{"compound": "CHC(O)CCHO(ads) → CC(O)CCHO(ads) + H(ads) on the Ir(100) surface", "method": "harmonic transition-state theory on r²SCAN+rVV10//rev-vdW-DF2", "remark": "the same calculation in rev-vdW-DF2 missed its lab check on barriers", "log10 of the rate constant of the forward reaction in s⁻¹ at 200 °C": 3.8, "log10 of the rate constant of the forward reaction in s⁻¹ at 300 °C": 5.5, "log10 of the rate constant of the forward reaction in s⁻¹ at 400 °C": 6.7, "300 °C reverse rate constant per site at unit coverages, log10(k/s⁻¹)": 6.1}
{"compound": "OH-terminated amorphous InGaZnO4 (6.9 OH nm⁻²)", "system": "surface In atom (bonded to 5 O; 3.8 Å below the adsorbate-free surface's top heavy atom) beside the adsorbed product of the step O-H* + O-AlCl2* → (O)2AlCl* + HCl (earlier: AlCl3 monomer binds at O-H and loses Cl as HCl), adsorbate coverage of 0.86 per nm²", "method": "r²SCAN on r²SCAN+rVV10 geometries", "remark": "one small patch, and a learned potential made the glass; the surface is metastable, as it has a lower form; the product may have lower forms", "Bader charge on In in the ground state [e]": 1.90, "Q_Bader of In (final state, incl. core-hole charge) [e]": 2.30}